* monoclinic HfO2 (space group P21/c), Ni on Hf's site, charge +2, spin 1, about C1 symmetry, nucleus: Ni with 6 O at 1.84 to 2.01 Å, part of the defect, 1.94 Å from the atom with the most spin: r²SCAN on HSE06 geometries (remark: a lower, rearranged state exists) spin density integrated over the atom's Voronoi cell -0.010 electrons
* polar orthorhombic HfO2 (space group Pca2_1) with 6.25% of the cations replaced by Y and 6.25% by Nb, stress-free, one SQS (Hf28Y2Nb2O64), homogeneous switching, polar layers become spacers and spacers become polar: HSE06 on r²SCAN+rVV10 geometries (remark: another path to the same state is lower) computed energy band gap (at the transition state) 5.09 eV